The (110) surface of Sc6Fe2Hg (Immm, No. 71) was studied in DFT (r2SCAN), where its surface energy γ equals 1.23 J/m^2.
Within DFT (r2SCAN), the (110) surface of PbCu2O2 (C2/c) is found to have a surface energy γ of 0.51 J/m^2.
Within DFT (r2SCAN), the (111) surface of CaNiGe2 (Cmcm, No. 63) (nonmagnetic calculation) is found to have a surface energy γ of 1.03 J/m^2.
Within DFT (r2SCAN), the (152) surface of V5C2 (C2/m, No. 12) is found to have a surface energy γ of 3.07 J/m^2.
Within r2SCAN+rVV10, the (10-10) surface of Ti2Nb3Mo4 (P-3m1, No. 164) is found to have a surface energy γ of 3.03 J/m^2.
Within DFT (r2SCAN), the (100) surface of Tm4RhAg (F-43m, No. 216) is found to have a surface energy γ of 1.25 J/m^2.
Within DFT (r2SCAN), the (130) surface of Hf2TiN (Cmmm, No. 65) is found to have a surface energy γ of 2.04 J/m^2.
Within DFT (r2SCAN), the (310) surface of KInAl2Te4 (I422, No. 97) is found to have a surface energy γ of 0.23 J/m^2.